| formula | case | functional | remark | result |
|---|---|---|---|---|
| Si (silicon) | interstitial H atom (H_i), net charge +1 per defect, number density 1 x 10^20/cm^3, scattering by free charge carriers excluded | r2SCAN + T-matrix and Boltzmann transport | this method missed its lab check on dopants that give free carriers; rough, as an atom is too loosely held to be harmonic | κph at T = 200 K 209 W m-1 K-1; κph at T = 400 K 91.5 W m-1 K-1; κph at T = 600 K 59.0 W m-1 K-1 |
| Hf adatom on a free-standing 1H-MoS2 monolayer with a V_S2 column vacancy (top and bottom S of the same column missing) | at the transition state for crossing the sheet | r2SCAN+rVV10 | - | d⊥ from the sheet mid-plane 0.01 angstrom; atoms-in-molecules (AIM) charge on Hf 1.35 e; Hirshfeld atomic spin moment, Hf 0.00 μ_B; net spin moment 0 μ_B; d_min(Hf–Mo) 2.42 angstrom; d_min(Hf–S) 2.68 angstrom |
| Zr2Al2O7 in the amorphous state | one He atom, lowest-energy interstitial site of one cell, centre 2.54 Å from the nearest pristine host atom, shortest contact with the host He···O 2.57 Å, static configuration | r2SCAN+rVV10 | a learned potential made the glass | highest harmonic frequency from the guest-only partial Hessian 330 cm-1; 2nd highest harmonic frequency of the guest (host atoms fixed) 300 cm-1; 3rd largest harmonic wavenumber of the guest species with the host immobilized 230 cm-1 |
| Ir(211) with adsorbed CH3CH2CH3 | - | detailed balance with unit sticking on rev-vdW-DF2 | this method missed its lab check on binding energies | desorption rate constant at 200 °C, log10(k/s⁻¹) 9.9; desorption rate constant at 300 °C, log10(k/s⁻¹) 10.8; desorption rate constant at 400 °C, log10(k/s⁻¹) 11.4 |
| gas-phase reaction Ta(CH3)3Cl2 → Ta(CH2)(CH3)Cl2 + CH4 | - | transition-state theory on PBE0-D3(BJ) with Lindemann falloff | the same calculation in ωB97M-V missed its lab check on main-group rates | log₁₀ of the unimolecular rate constant k_uni (s⁻¹) at 300 °C in 100 Pa of N2 -0.6 |
| GaN (gallium nitride) | vacancy-vacancy pair (VGa–VN), charge +1, spin 1/2, about C1 symmetry, nucleus: Ga with 4 N at 1.92 to 1.95 Å, 1.92 Å from the atom with the most spin | r2SCAN on HSE06 geometries | - | CQ(⁶⁹Ga) -12.0 MHz; Voronoi spin population of the atom -0.006 electrons |
| Co on the Si site at the Σ11 (113)[1-10] symmetric tilt grain boundary in fluorite CoSi2 | one antisite per 0.94 nm² of boundary area | RPBE | not checked against measurements | lowest segregation energy, referenced to a substitutional site in bulk CoSi2 (negative values favour segregation) -1.02 eV |
| bare Mo(110) | Ta atom (in Cl4Ta; bonded to 4 Cl, and to 4 Mo of the surface) of the adsorbed product of the step TaCl5 → TaCl4* + Cl*, coverage 0.89 per nm² | RPBE ΔSCF on r2SCAN+rVV10 geometries | its lab check passed, but had no case like this; its calibration, in a metal, may not carry over; the product may have lower forms; less sure for a transition metal in a compound | Ta 4f7/2 binding energy (referenced to the Fermi level, calibrated to one measured line) 23.14 eV |
| Si vacancy near the SiO2/4H-SiC interface, with SiO2 on both polar faces | 3.8 Å into the 4H-SiC from interface 2, the C face, (000-1), of 4H-SiC against SiO2, at a site bonded to 4 C, Fermi level at the VBM of 4H-SiC, against Si | HSE06 hybrid DFT | one site in one model; the defect moves or rebonds away from this site; not checked against measurements | E_form(q = +2) 4.08 eV; E_form(q = +1) 5.32 eV; E_form(q = 0) 7.30 eV |
| tetragonal (P42/nmc) HfO2 with Sn on 3.12% of the cation sites | stress-free, one quasi-random Hf31SnO64 cell | HSE06 on r2SCAN+rVV10 geometries | not checked against measurements | HOMO energy relative to the polar Pca2_1 phase, anion-aligned -0.15 eV; anion-aligned conduction band edge, with the polar Pca21 phase's conduction band edge as zero 0.20 eV |
| RuAl (CsCl prototype), Σ3 (111)[1-10] symmetric tilt grain boundary, Mn on Al site | solute coverage of one atom per 0.62 nm² | RPBE | not checked against measurements | lowest segregation energy, referenced to a substitutional site in bulk RuAl (negative values favour segregation) 0.04 eV |
| two-atom system of uncharged Rh and Pt in free space | lowest-energy electronic solution found, classical scattering integral over the repulsive part of the pair potential, energy as ECM | scalar-relativistic CCSD(T) | not checked against measurements | σm at 100 eV 5.09 Å² |
| monoclinic zirconia | Sb-on-Zr substitution (SbZr), charge 0, spin 1/2, about C1 symmetry, nucleus: O with 3 Zr at 2.11 to 2.22 Å, 2.55 Å from the atom with the most spin | HSE06 hybrid DFT | this charge is never the stable one | ¹⁷O principal hyperfine coupling constant (smallest in magnitude) -12.5 MHz; oxygen-17 hyperfine interaction tensor eigenvalue with the middle absolute value -12.7 MHz; ¹⁷O HFC principal value Aii (greatest in magnitude) -31.6 MHz; core-polarization contribution to the ¹⁷O isotropic hyperfine coupling constant 4.85 MHz |
| amorphous oxide of In and Ga in the atomic ratio 1:1 | In atom (bonded to 5 O; to 6 O without the defect; 2.49 Å from the defect) at an O vacancy (charge +2; the missing O was bonded to 3 In and 1 Ga; nearest metals In at 2.2 Å, Ga at 2.3 Å, In at 2.5 Å, In at 2.6 Å and Ga at 3.8 Å) | LAK on r2SCAN geometries | such values missed their lab check, which had only other elements; a learned potential made the glass | C_Q (e²qQ/h) of ¹¹⁵In 326 MHz |
| reaction MoO2Br(g) → MoO2(g) + Br(g) | - | B2GP-PLYP-D3(BJ)//ωB97X-D3(BJ) | not checked against measurements | bond dissociation energy (BDE) at 0 K 4.06 eV |
| the gas-phase reaction TaO(OiPr)3 → Ta(O)H(OiPr)2 + Me2CO | - | ωB97M(2)//PBE0-D3(BJ) | not checked against measurements | ΔH_298K for the reaction 202.0 kJ mol⁻¹ |